First-principles data

compound  space group  case  theory  remark  result  measured
BiIrS  P213  -  r2SCAN  -  atomic volume 19.7 A^3/atom  -
Zr5ZnSb3  P63/mcm  -  r2SCAN  -  atomic volume 21.0 A^3/atom  -
OsIn31P32  P-43m  -  r2SCAN+rVV10  -  magnetization M 0.00 Bohr magnetons per atom  -
Li2FeI4  Pnma  -  r2SCAN  -  maximum local moment m_max 3.45 μ_B; volume magnetization μ_0M 0.00 T; min(E_non-FM) − E_FM -20 meV per magnetic atom  -
Zr4In2N(001) surface  I41/amd  -  r2SCAN  on (001), next to Zr  r2SCAN dissociative adsorption energy of NH3 (adjacent fragments) -0.89 eV  -
NaBa2InO4  P4/mmm  -  r2SCAN  -  heat of formation -2.14 eV/atom  -
HfRhSn(30-32) surface  P-62m  -  r2SCAN  -  work function 4.21 eV  -
inverse perovskite Ba3GeO  Pnma  -  HSE06  -  magnetization M 0.00 Bohr magnetons per atom  -
Ba3Lu2O6  I4/mmm  (001) surface  r2SCAN  -  ionization potential (IP) 4.18 eV  -
Ba2TiVS6  P-3m1  (10-10) surface  r2SCAN  -  surface energy σ 0.29 J m⁻²  -
ThSb  Fm-3m  -  r2SCAN  -  heat of formation -1.09 eV/atom  -
Ga3AlP4  P-43m  S incorporated on the P sublattice (S_P)  a hydrogen-like model (on r2SCAN's band mass)  a hydrogen-like estimate  deepest defect level from the nearest band edge (HSE06) 0.04 eV; S donor level below the conduction band minimum (HSE06) 0.04 eV  -
κ-Co3AlC(310) surface  Pm-3m  -  r2SCAN  -  surface energy σ 2.31 J m⁻²  -
Ag40AlSb7S32  Cm  -  r2SCANh  -  magnetization M 0.00 Bohr magnetons per atom  -
LaNiAg  Cmcm  -  r2SCAN  -  bulk modulus B 68 GPa  -
LiSbS2  R-3  -  the study of doping limits (r2SCAN+rVV10, against HSE06's band edges)  -  CBM energy minus n-type Fermi-level pinning energy 0.34 eV; lowest Fermi level attainable by p-type doping, referenced to the VBM 1.34 eV; min(n-type doping limit below CBM, p-type doping limit above VBM) 0.34 eV  -
DyS  Fm-3m  -  r2SCAN  -  heat of formation -2.28 eV/atom  -
CsTmCdTe3  Cmcm  -  the study of doping limits (r2SCAN, against HSE06's band edges)  -  CBM energy minus n-type Fermi-level pinning energy 0.50 eV; lowest Fermi level attainable by p-type doping, referenced to the VBM -0.31 eV  -
NaNb3O8  P21/c  -  r2SCAN  -  bulk modulus B 107 GPa  -
rock-salt LaSe  -  -  r2SCAN  -  heat of formation -2.26 eV/atom  formation enthalpy = -398.5 kJ/mol (298 K)
ThCo2B2  I4/mmm  -  r2SCAN  -  shear modulus G 112 GPa; modulus of elasticity in tension 278 GPa  -
ZnGa2SiP4  I-42m  -  r2SCAN+rVV10  -  mass density 3.81 g/cm3; energy relative to the most stable decomposition products 1 meV atom⁻¹; cohesive energy 3.80 eV/atom  -
HoTaN2  P63/mmc  -  r2SCAN  -  atomic volume 11.9 A^3/atom  -
NbMnCo4  F-43m  -  r2SCAN  -  magnetization M 1.55 Bohr magnetons per atom  -
Al48Ge11O94(CO2)  C2/m  -  r2SCAN  -  mass density 3.92 g/cm3; energy relative to the most stable decomposition products 55 meV atom⁻¹; cohesive energy 6.08 eV/atom  -
TeSO4  Cc  -  r2SCAN  -  mass density 4.10 g/cm3; energy relative to the most stable decomposition products 90 meV atom⁻¹; cohesive energy 3.82 eV/atom  -
Zr6CuBi2(11-21) surface  P-62m  -  r2SCAN  -  surface energy σ 1.52 J m⁻²  -
IrAg8Ge8Si7P24  Cm  -  r2SCAN  -  mass density 4.44 g/cm3; energy relative to the most stable decomposition products 72 meV atom⁻¹; cohesive energy 3.73 eV/atom; total density of states (TDOS) at E_F 0.18 per eV per atom  -
Sr4Mg3Ga5  P63/mmc  -  r2SCAN+rVV10  -  heat of formation -0.33 eV/atom  -
LiNi6Ga6(0001) surface  P6/mmm  -  RPBE  -  energy of adsorption of CO (GGA-RPBE) -1.22 eV  -
Zr3B4  Immm  -  r2SCAN  -  shear modulus G 170 GPa; modulus of elasticity in tension 395 GPa  -
Mg4V2O9  P-3c1  -  a fit to the RPA's screening (on r2SCAN's bands)  -  screening wave vector 1.41 Å⁻¹  -